First-principles data

With rev-vdW-DF2//r2SCAN+rVV10, we obtain for the etch step (*Si)(*SiH)2SiH + HCl(g) → (*Si)(*SiH)SiHCl + *SiH2 (HCl breaking the Si-Si chain bond) on Si(110) surface with each topmost Si atom bonded to one H atom (cell area 1.25 nm²) (remark: r2SCAN+rVV10 missed its lab check on barriers) a forward barrier from the adsorbed state of 1.67 eV, a barrier height relative to the separated reactants of 1.52 eV, a reverse activation energy of 1.39 eV and an overall E_a (max. rise from any state to a later state) of 1.67 eV. With HSE06-D3(BJ)//r2SCAN+rVV10, we obtain for the reaction PCl3 → PCl2* + Cl* (opening one of the surface's Si-O bonds) on dried non-crystalline SiO2 featuring exposed, strained Si sites and free OH groups at an areal density of 1.4 nm⁻² (surface cell area 1.45 nm²) (remark: r2SCAN+rVV10 missed its lab check on barriers; one patch of a glass that a learned potential made; the slab has a lower form) an activation energy E_a referenced to the adsorbed state of 0.45 eV and a TS energy relative to separated reactants of -0.27 eV. With r2SCAN+rVV10, we obtain for the reaction Ge-H* + BCl3 → Ge-Cl* + BHCl2 on Ge(100)-(2×1), with one H on each dimer atom (1.28 nm² cell) (remark: this method missed its lab check on barriers) an activation energy E_a referenced to the adsorbed state of 0.46 eV and a TS energy relative to separated reactants of 0.17 eV. With HSE06-D3(BJ)//r2SCAN+rVV10, we obtain for the reaction SiCl2(g) + H* → SiHCl2* (insertion in a surface bond) at a surface Ge atom next to Si on H/Si(001)-(2×1) (2.36 nm² supercell) (remark: not checked against measurements) an E_a (relative to the adsorbed state) of 0.64 eV, a transition state energy with respect to the isolated reactants of -0.15 eV, a reverse activation energy of 2.16 eV and an energetic span of the reaction path (largest rise from any state to a later one) of 0.64 eV. Calculations on the reaction Br* + H* → HBr(g) (recombinative desorption) at an atom of a step's edge and a top atom bonded to it (C-Br and Si-H) on bilayer-stepped 4H-SiC(0001), otherwise H-saturated (2.62 nm² supercell) with r2SCAN+rVV10 (remark: this method missed its lab check on barriers; a spin crossing wasn't calculated; a structure isn't fully relaxed; its electronic state is in doubt) yield an activation barrier of 2.22 eV. With r2SCAN+rVV10, we obtain for the reaction Mo(NtBu)2(NMe2)* + H2 → MoH(NtBu)2* + HNMe2 on a-Al2O3 (7.2 OH/nm²) after the reaction O-H* + Mo(NtBu)2(NMe2)2 → O-Mo(NtBu)2(NMe2)* + HNMe2 (surface cell area 2.22 nm²) (remark: not checked against measurements; one patch of a glass that a learned potential made; the precursor's own reaction is doubtful; the slab has a lower form) an activation energy E_a referenced to the adsorbed state of 1.28 eV, a TS energy relative to separated reactants of 1.20 eV, a reaction energy from the separated reactants to the adsorbed products of 0.11 eV, a ΔE_r for non-interacting reactants going to non-interacting products of 1.35 eV and a desorption energy of the gaseous by-product of 1.24 eV. With HSE06-D3(BJ)//r2SCAN+rVV10, we obtain for the etch step (*N)2SiF2 + H2O(g) → (*N)SiF2(OH) + *NH (H2O breaking the Si-N back bond; once the site has reacted with 1 HF; the site also has a dative bond to *NH2) on β-Si3N4(0001) surface with 6.0 NH2 and 6.0 NH groups per nm² (1.50 nm² supercell) (remark: r2SCAN+rVV10 missed its lab check on barriers; a higher saddle may lie on the way) an activation energy E_a, referenced to the adsorbed state of 1.09 eV, a TS energy relative to separated reactants of 0.54 eV and a reverse activation energy of 1.08 eV. Calculations on the etch step XeF2(g) → F (on 3 Ti) + XeF (on 3 Ti) (XeF2 breaking its Xe-F bond) on clean Ti(0001) surface (1.19 nm² supercell) with r2SCAN+rVV10 (remark: not checked against measurements; no saddle was found; r2SCAN+rVV10's magnetism here may be an artefact) yield an E_TS − E_IS of 0.00 eV. With rev-vdW-DF2//r2SCAN+rVV10, we obtain for the reaction GaCl3(g) + H* → GaCl2* + HCl(g) (exchange with a surface group; the molecule's Cl atom bonds to the surface group's H atom, and the rest of the molecule stays on the surface) at a surface Ga atom on H-covered GaN(0001) (H on three top atoms in four, 1.05 nm² cell) (remark: not checked against measurements; a lower path may exist) an E_a (relative to the adsorbed state) of 1.49 eV, a transition state energy with respect to the isolated reactants of 0.06 eV and a reverse reaction barrier relative to the adsorbed product state of 1.19 eV. With optB88-vdW//r2SCAN+rVV10, we obtain for the reaction MeSH → SMe* + H* (by S-H scission, on the surface's metal atoms; MeSH = methanethiol) on bare TiN(100) surface (surface cell area 1.16 nm²) (remark: r2SCAN+rVV10 missed its lab check on barriers; a structure isn't fully relaxed) an activation energy E_a referenced to the adsorbed state of 0.61 eV and a TS energy relative to separated reactants of -0.17 eV.